Computed values

| Crystal | Symmetry | System | Theory | Remark | Work function φ [eV] |
|---|---|---|---|---|---|
| HgGaTeI | - | neutral Hg on the I site (HgI) in a sheet, simulation box of 36 atoms | WC | doubtful | 4.03 |
| ZrCuSiP | No. 129 | (100) surface, film 7.1 angstroms in thickness | GGA-PBEsol | - | 4.72 |
| TiSe$_{2}$ | No. 194 | nanosheet, 2-layer stack | r2SCAN+D3(BJ) | doubtful | 5.67 |
| BaAu$_{2}$Sn$_{2}$ | No. 129 | (100) surface, film 7.1 angstroms in thickness | vdW-DF3-opt2 | - | 3.96 |
| WAs | No. 109 | (110) surface, film 7.1 angstroms in thickness | r2SCAN+rVV10 | - | 4.58 |
| Hf$_{2}$CSb | No. 166 | (11$\bar{2}$0) surface, film 5.1 angstroms in thickness | SOGGA | - | 4.14 |
| Co$_{2}$Cu$_{2}$Al | No. 166 | (10$\bar{1}$1) surface, film 8.8 angstroms in thickness | r²SCAN | doubtful | 4.24 |
| Ti2Ge | P63/mmc | (10-10) surface, 11.6 Å film | GGA-PBEsol | - | 4.16 |
| CV$_{2}$ | - | (110) slab, ~7 Å thick | r²SCAN | - | 3.08 |
| AuCu2In4 | C2/m | (100) surface, 7.1 Å film | r2SCAN+SOC | doubtful: the k-mesh, or the interpolation on it, may be too coarse | 4.10 |
| Hf$_{2}$NiZnN | No. 129 | (100) surface, film 10.2 angstroms in thickness | GGA-PBEsol | - | 3.88 |
| Pt$_{2}$SnBi | No. 187 | (11$\bar{2}$0) surface, film 6.4 angstroms in thickness | AM05 | - | 4.18 |